| Compound | Space group | System | Functional | Remark | Result |
|---|---|---|---|---|---|
| carbon-depositing step CNH2* → NH2* + C* on aluminum-terminated Ni2Al3(10-11) | - | - | optB88-vdW//rev-vdW-DF2 | not checked against measurements | reaction energy with each species adsorbed separately -1.64 eV |
| polar orthorhombic (Pca21) HfO2 with Al on 6.25% of the cation sites and Ta on 6.25% of the cation sites | - | -2% biaxial strain relative to the polar phase's (001) plane, lowest-energy orientation for this phase, one Hf28Al2Ta2O64 SQS cell | HSE06 on r2SCAN+rVV10 geometries | not checked against measurements | relative energy with respect to the ferroelectric Pca2_1 film -26.3 meV per formula unit |
| In-Ga-Zn oxide (amorphous, 2:1:3 metal atomic ratio) | - | In atom (bonded to 6 O; 2.87 Å from the defect) at an O vacancy holding two H (charge +2; as one H on metal and a hydroxyl; the missing O was bonded to 4 In; nearest metals In at 2.2 Å, In at 2.2 Å, In at 2.5 Å, Zn at 3.0 Å and In at 3.1 Å) | HSE06 on r2SCAN geometries | such values missed their lab check, which had only other elements; a learned potential made the glass; includes a lasting rearrangement of the glass | quadrupole coupling constant C_Q of ¹¹⁵In 237 MHz |
| As-terminated In0.5Ga0.5As(001)/Al2O3 heterostructure | - | As atom (bonded to 1 S at 2.39 Å, 1 Ga at 2.60 Å and 1 In at 2.69 Å; bonded to the added S; 0.9 Å into the In0.5Ga0.5As from the interface) at an As dangling bond (backed by one As, one Ga and one In) with S in place of the As (charge 0; 1.3 Å into the In0.5Ga0.5As from the interface) in a stack | r2SCAN ΔSCF on HSE06 geometries | atoms' shifts narrowly missed their lab check; one small model of the interface; the alloy is an ordered stand-in | ΔE_B(As 3d) relative to the same atom in the defect-free system 0.35 eV |
| amorphous In-Ga oxide (In:Ga = 1:5) | - | O atom (neighbours Ga at 1.81 Å (which has 4 O), Ga at 1.86 Å (4 O), Ga at 2.11 Å (5 O)), defect-free, quenched sample 6, 1 eV broadening, energy scale calibrated to ZnO's measured peak | LAK with a full core hole on r2SCAN geometries | not checked against measurements; a learned potential made the glass | O K-edge absorption intensity at the top of peak 1 of 3 (as a cross section) 1.08 Mb; O K-edge absorption cross section at the 2nd of 3 peaks 0.87 Mb; O K-edge absorption cross section at the 3rd of 3 peaks 0.46 Mb |
| α-Al2O3 | R-3c | Cl-for-O substitution next to a Zr-for-Al substitution, ground-state configuration in each charge state | HSE06 | the spin is unsure; the supercell may bias an open shell's anisotropy; not checked against measurements | biaxial strain coefficient of the formation energy, (001) plane, tensile strain positive, charge state q = 0 -659 meV/%; strain sensitivity of the defect formation energy under [100] uniaxial tensile stress, signed minimum over orientations (q = 0) -249 meV/%; dE_f/dε for uniaxial stress ∥ [100] (ε > 0 in tension, q = 0, max. over orientations) -209 meV/% |
| single Sb adatom at an A step (with a square microfacet) of Co(0001) | - | - | RPBE | - | ΔE(terrace → step foot) -0.675 eV |
| a 6-atom Nb cluster on bare Si(100), with buckled dimers (p(2×2)) | - | lowest form found, unreacted with the surface | rev-vdW-DF2 | the same calculation in r2SCAN+rVV10 missed its lab check; an atom lies within the surface; the intact adatom is only metastable; rests on an intact structure that is metastable against reacting with the surface; the flat form isn't level | binding energy per atom relative to isolated adatoms (positive = bound) 0.52 eV |
| In-Ga-Zn oxide (amorphous, 1:3:6 metal atomic ratio) | - | O atom (bonded to 2 Ga and 1 Zn at 1.82 to 1.97 Å), quenched structure 6, no defects | HSE06 on r2SCAN geometries | such values missed their lab check; a learned potential made the glass | ¹⁷O quadrupole coupling C_Q (eQV_zz/h) 4.43 MHz |
| tetragonal Ti2CN | I41/amd | vacancy-mediated Li diffusion, ordered compound, not a random alloy, X_Ti–V_Ti pair (X = migrating atom) | r2SCAN | not checked against measurements | solute–vacancy binding enthalpy at 0 K (positive when the pair is bound) -0.12 eV |
| FE KNbO3 (tetragonal, P4mm, (001) orientation) between the Rh-terminated faces of two RhAl(001) electrodes shorted together | - | 16 cation planes thick, ending in NbO2 below and KO above, CsCl-type RhAl strained to fit the film, abrupt single-domain model, polarized toward the top interface, reached by spontaneous reversal from the opposite polarity, planes counted from the interface that the polarization points away from | r2SCAN+rVV10 | not checked against measurements; the electrode is strained by up to 5.6% | out-of-plane polar cation–anion displacement in cation layer 1 0.07 Å; out-of-plane polar cation–anion displacement in cation layer 2 0.12 Å; out-of-plane polar cation–anion displacement in cation layer 3 0.15 Å; out-of-plane polar cation–anion displacement in cation layer 4 0.10 Å; out-of-plane polar cation–anion displacement in cation layer 5 0.15 Å; out-of-plane polar cation–anion displacement in cation layer 6 0.10 Å |
| GaAs | - | Cu-for-Ga substitution next to interstitial H, net spin moment: 1 μB for charge 0, 0 μB for charge -1 | r2SCAN | depends on the cell's size; such barriers missed their lab check, and real ones can be far lower | ΔE_b for electron capture, q = 0 (classical, from potential energy curves along the configuration coordinate) 1.54 eV; Marcus hole-capture barrier, q = -1 0.04 eV |
| initially bare amorphous InGaZnO4, then modified (O replaced by 2 F: 3.4 per nm²) | - | recoil ejection of ZnF from the surface, kick along the outward normal to the group ZnF as a whole with ligands that it shared with its neighbours, which has 2 Zn-O, 2 Zn-F and 1 F-Ga bonds to the surface and whose Zn lies 1.20 Å below the highest atom, 1.16 nm² cell at 0 K, one trajectory after a recoil of 7.585 eV, the departing fragment being the kicked atoms with any ligands that hung on them, less any that have broken away | r2SCAN molecular dynamics | may be off, as the trajectory didn't conserve energy well; a learned potential made the glass | vertical rise of the escaping fragment at 14.04 fs 0.56 Å; vertical rise of the escaping fragment at 28.33 fs 1.05 Å; vertical rise of the escaping fragment at 44.14 fs 1.52 Å; vertical rise of the escaping fragment at 64.76 fs 2.04 Å; vertical rise of the escaping fragment at 88.76 fs 2.56 Å; vertical rise of the escaping fragment at 115.76 fs 3.05 Å |
| PFO on Pt(111) | - | - | rev-vdW-DF2 | this method missed its lab check | energy of formation from H2O(g), PH3(g), HF(g) and H2(g) -2.36 eV |
| bare Mo(110) | - | band of the Ti-Cl stretch of Cl bonded to Mo and Ti (one mode per cell) at the reacting site before the step TiCl2* → TiCl* + Cl* (earlier: TiCl4 dissociates at its bond to Cl, then the fragment gives Cl to the face), 1.1 nm² cell | PBEsol | not checked against measurements | per-cell infrared absorption intensity for light polarized normal to the surface 1.8 km/mol |
| reaction AlI3* → AlI2* + I* on Al-terminated γ-TiAl(110) precovered with 8.8 Cl per nm² | - | simulation cell of 1.37 nm² in the surface plane | harmonic transition-state theory on rev-vdW-DF2 | this method missed its lab check on clean surfaces' barriers; the layer has a lower arrangement that the search missed; the surface itself rearranges; the layer rearranges into a higher form than its reference, and a lower one may exist; the search may have missed a lower arrangement of the layer; may include a further rebuilding of the surface; the layer is metastable; any barrier to entering the layer is left out; may be too fast, as any rise to the separated fragments isn't counted | log10 of the reactive uptake coefficient at 300 °C, excluding site blocking by the layer 0.0 |
| silicon interstitial close to the SiO2/Si3N4 interface | - | a-Si3N4 at 6.6 Å from interface 2, charge state +4: 4 N, charge state -2: 1 H + 2 N + 1 Si | TASK | one site in one model; one charge is only metastable; the glass itself may hold the carrier; its rebonding leaves an atom further out short of a bond; the defect moves or rebonds away from this site; not converged with the cell's size; the same calculation in HSE06 missed its lab check | defect level (+3/+2) above E_V of a-Si3N4 -0.31 eV |
| reaction Zr(cyclo[CCHCHCHCH])(N(CH3)2)3* → Zr(N(CH3)2)3* + cyclo[CCHCHCHCH]* on Al-terminated D023-ZrAl3(110) | - | - | harmonic transition-state theory on optB88-vdW//rev-vdW-DF2 | the same calculation in rev-vdW-DF2 missed its lab check on barriers | 200 °C forward rate constant, log10(k/s⁻¹) 4.8; 300 °C forward rate constant, log10(k/s⁻¹) 6.1; 400 °C forward rate constant, log10(k/s⁻¹) 7.0; lg(k_rev/s⁻¹) at 300 °C, site-normalised, unit coverages 6.0 |
| the first intermediate in the aqueous cleavage of the Si-N bond of Si(NH2)(OH)2-NH2 (a cluster model of silicon nitride) by F⁻ with NH4⁺ | - | 3 further explicit waters, etchant at 1 mol/L, its parts already together, associative path; at this point: adduct | ωB97M-V/SMD//B3LYP-D4 | - | Wiberg bond index (WBI) for the Si-N bond to the departing group 0.73; intrinsic atomic orbital partial charge on the central silicon atom 1.82 e; IAO atomic charge on the departing N atom -1.01 e; WBI(Si–F, new bond) 0.42 |
| β-Ga2O3 | C2/m | Se-for-O substitution, charge +3, spin 1/2, on the O site with 3 Ga at a mean 1.91 Å, about C1 symmetry, nucleus: Se with 1 O at 1.78 Å and 3 Ga at 2.51 to 2.89 Å, part of the defect and with the most spin | HSE06 | this charge is never the stable one; the isotropic part lacks core polarization; in a test radical the isotropic part was over 25% off the all-electron value | principal ⁷⁷Se hyperfine coupling constant (smallest in magnitude) -309 MHz; principal ⁷⁷Se hyperfine coupling constant (second largest in magnitude) -316 MHz; ⁷⁷Se A-tensor principal component of greatest magnitude 770 MHz |
| Al adatom layer on the (100) face of rhodium | - | simulation cell of 1.16 nm² in the surface plane | rev-vdW-DF2 | not checked against measurements | E_form per adsorbate (mean, 0.9 nm⁻², μ_Al = bulk Al) -1.77 eV; E_form per adsorbate (mean, 3.4 nm⁻², μ_Al = bulk Al) -1.74 eV; E_form per adsorbate (mean, 5.2 nm⁻², μ_Al = bulk Al) -1.71 eV; E_form per adsorbate (mean, 6.9 nm⁻², μ_Al = bulk Al) -1.72 eV; E_form per adsorbate (mean, 8.6 nm⁻², μ_Al = bulk Al) -1.68 eV; E_form per adsorbate (mean, 10.3 nm⁻², μ_Al = bulk Al) -1.61 eV |
| In-Ga-Zn oxide (amorphous, 10:1:1 metal atomic ratio) | - | Zn atom (bonded to 5 O; 3.24 Å from the defect) at interstitial H (charge -1; as a hydroxyl; nearest metals Ga at 2.4 Å, In at 2.6 Å, In at 2.7 Å, In at 2.7 Å and In at 3.2 Å) | HSE06 on r2SCAN geometries | such values missed their lab check; a learned potential made the glass; metals trap two of the electrons, and in HSE06 such forms are almost never as stable as charge +1; includes a lasting rearrangement of the glass | ⁶⁷Zn quadrupole coupling constant (C_Q) 33.0 MHz |
| clean Ge(100)-p(2×2) buckled-dimer surface after addition of 0.8 HCl per nm² | - | recoil ejection of H from the surface, momentum imparted along the outward normal to H lying 0.52 Å below the uppermost atom and held to the surface by 1 H-Ge bond, 1.28 nm² surface cell at 0 K | r2SCAN+rVV10 on r2SCAN geometries | the same calculation in r2SCAN missed its lab check on differences between elements' cohesive energies | frozen-geometry removal energy E_rem of neutral H 3.15 eV |
| non-crystalline Na2Si2O5 | - | reaction Na-O + NH3 → Na-NH2 + H-O of one molecule with one Na-O bond, typical Na–O bond of 2.24 Å, with 5 O around the attacked Na and 1 Si plus 3 Na on the leaving O, at angles of 86°, 116° and 120° to the bond, reactant complex | r2SCAN+rVV10 | a learned potential made the glass; other bonds change too | Na–O distance for the scissile bond (attacked to departing atom) 2.30 Å; r(Na_attacked–N_molecule) 2.54 Å; distance of the transferred hydrogen atom from the molecule's nitrogen atom 1.03 Å; leaving O–transferred H separation 1.83 Å |